Calculated properties

DFT-r2SCAN gives wurtzite GaN in P63mc a formation energy from the elements of -0.6 eV per atom. In the lab, GaN (P63mc) shows a formation enthalpy of -37.7 kcal/mol (N2 equilibrium pressure).
DFT-r2SCAN predicts that the (111) AlSi₃₁ surface in I4̄3m has a specific surface energy of 1.6 J/m2.
DFT-r2SCAN predicts that the (110) Zn₁₆SbS₁₅ surface in I4̄3m (alternate slab termination) has a specific surface energy of 0.5 J/m2.
DFT-PBEsol gives Ga₂₇BiAs₂₆ in F4̄3m a formation energy from the elements of -0.3 eV per atom.
r2SCAN+rVV10 predicts that the (010) surface of Mo2OsB2 in Pnnm has a workfunction of 5.2 eV.
an optimally tuned hybrid (PBE-based) gives beta-vanadium pentoxide a computed difference between the minimum direct gap and the fundamental gap with the optimally tuned hybrid functional of 0.31 eV, an optimally tuned short-range exact-exchange fraction of 16.2 % and a ⟨r²⟩ − ⟨r⟩² of the Wannier function used for tuning of 1.21 Å².
r2SCAN+rVV10 predicts that the (011̄2) SrAlGeH surface in P3m1 (remark: may be polar) has a specific surface energy of 1.1 J/m2.
r2SCAN+rVV10 gives D022-scandium trialuminide in I4/mmm a volume per atom of 17 Å3/atom.
r2SCAN+rVV10 predicts that the (112̄0) BaAlSiH surface in P3m1 has a specific surface energy of 1.0 J/m2.
r2SCAN+rVV10 gives the (110) surface of Y2SnTe in P4/mmm a workfunction of 3.9 eV.
r2SCAN+rVV10 gives the (100) surface of LiSn3 in I4/mmm a specific surface energy of 0.5 J/m2.
DFT-r2SCAN gives rock-salt calcium sulfide a modulus of rigidity (G) of 43 GPa and a tensile modulus of 105 GPa.